First-principles data

PBEsol run on Y2Se3 (C2/m), +3% biaxial strain in the (001) plane finished: lowest optical phonon at the zone centre (negative if imaginary) = 70.88 cm⁻¹
HISS run on MoP2 (C2/m, monoclinic) finished: lowest optical phonon at the zone centre (negative if imaginary) = 198.2 cm⁻¹
MACE-MPA-0+D3(BJ) (machine-learned potential) run on Cl3GeH4N (R3, rhombohedral), at 0.5 GPa finished: lowest optical phonon at the zone centre (negative if imaginary) = 51.57 cm⁻¹
r2SCAN run on Ir2PtNi (I-4m2), +0.75% biaxial strain in the (001) plane finished: lowest optical phonon at the zone centre (negative if imaginary) = 139.0 cm⁻¹
PET-OMat-S (machine-learned potential) run on In4AlAs5 (I-4m2) finished: lowest optical phonon at the zone centre (negative if imaginary) = 44.22 cm⁻¹, mean lattice thermal conductivity at 300 K = 13.23 W/(m K), lattice thermal conductivity across the c axis at 300 K = 14.96 W/(m K), mean lattice thermal conductivity at 300 K with a single isotope of each element = 13.25 W/(m K)
r2SCAN run on Cd4MgSe5TeZn (Cm, monoclinic), -2% biaxial strain in the (001) plane finished: lowest optical phonon at the zone centre (negative if imaginary) = 31.64 cm⁻¹
PET-MAD-S 1.6 (machine-learned potential) run on Ba2FN2 (C2/c, monoclinic), +2% biaxial strain in the (001) plane finished: lowest optical phonon at the zone centre (negative if imaginary) = 69.24 cm⁻¹
PBEsol run on BGa2InP4 (R3m, rhombohedral), +0.5% biaxial strain in the (0001) plane finished: lowest optical phonon at the zone centre (negative if imaginary) = 50.00 cm⁻¹
PBEsol run on V2AlC MAX phase (P63/mmc), -0.5% biaxial strain in the (11-20) plane finished: lowest optical phonon at the zone centre (negative if imaginary) = 112.2 cm⁻¹
r²SCAN+D3(BJ) run on ordered Ga0.875Al0.125S (P3m1, trigonal), +0.5% uniaxial strain along [11-20] finished: lowest optical phonon at the zone centre (negative if imaginary) = 15.37 cm⁻¹
HSE06 run on full-Heusler LiRh2Si finished: lowest optical phonon at the zone centre (negative if imaginary) = 241.7 cm⁻¹
r2SCAN run on Mg2HgZn2Se5 (R3m) finished: lowest optical phonon at the zone centre (negative if imaginary) = 19.58 cm⁻¹, mean lattice thermal conductivity at 300 K = 2.676 W/(m K), lattice thermal conductivity across the c axis at 300 K = 3.692 W/(m K), mean lattice thermal conductivity at 300 K with a single isotope of each element = 2.774 W/(m K)
PBEsol run on As4In7Sb3 (R3m, rhombohedral) (remark: metallic, and in good metals electrons carry most of the heat; the lattice part leaves out scattering by electrons, so may be too high) finished: lowest optical phonon at the zone centre (negative if imaginary) = 20.99 cm⁻¹, mean lattice thermal conductivity at 300 K = 7.553 W/(m K), lattice thermal conductivity across the c axis at 300 K = 8.149 W/(m K), mean lattice thermal conductivity at 300 K with a single isotope of each element = 7.572 W/(m K)
PBEsol run on SrCaSb4 (P-1), +1% biaxial strain in the (001) plane finished: lowest optical phonon at the zone centre (negative if imaginary) = 37.94 cm⁻¹
PBEsol run on In2SbTe (P4/mmm, tetragonal) finished: lowest optical phonon at the zone centre (negative if imaginary) = 21.04 cm⁻¹
PBEsol run on PtRh (R-3m, rhombohedral) finished: lowest optical phonon at the zone centre (negative if imaginary) = 62.81 cm⁻¹
PBEsol run on CGe3Si6Sn2 (C2, monoclinic) finished: lowest optical phonon at the zone centre (negative if imaginary) = 67.39 cm⁻¹
PET-OMAD-S (machine-learned potential) run on Pb3Sn2Te6Zn (Amm2, orthorhombic), on the lattice of Pb3CdSn2Te6 finished: lowest optical phonon at the zone centre (negative if imaginary) = -81.57 cm⁻¹
r2SCAN run on O2Ti-II (Pbcn, orthorhombic), +5.4% shear strain between [001] and [100] finished: lowest optical phonon at the zone centre (negative if imaginary) = 143.2 cm⁻¹, mean electronic relative permittivity = 6.716, long-wavelength refractive index (mean over directions) = 2.592; vs expt.: unstrained O2Ti (anatase, I41/amd): refractive index 2.55 (in air); unstrained O2Ti (rutile, P42/mnm): electronic permittivity 7.37 (weighted mean over directions)
PBEsol run on CdInAlSe3Te (P1) finished: lowest optical phonon at the zone centre (negative if imaginary) = 53.52 cm⁻¹
PET-MAD-S 1.6 (machine-learned potential) run on Mg2Pb3S3Se2 (R-3m, rhombohedral) finished: lowest optical phonon at the zone centre (negative if imaginary) = 33.99 cm⁻¹
PBEsol run on CaF6Ti (Fm-3m, cubic) finished: lowest optical phonon at the zone centre (negative if imaginary) = 19.74 cm⁻¹, mean electronic relative permittivity = 2.150, long-wavelength refractive index (mean over directions) = 1.466, birefringence (extraordinary less ordinary index) = 0.000
HSE06 run on GeMn (P6/mmm, hexagonal) (remark: doubtful) finished: lowest optical phonon at the zone centre (negative if imaginary) = 78.69 cm⁻¹
rVV10 run on Ta2WZrSe8 (P3m1) finished: lowest optical phonon at the zone centre (negative if imaginary) = 10.89 cm⁻¹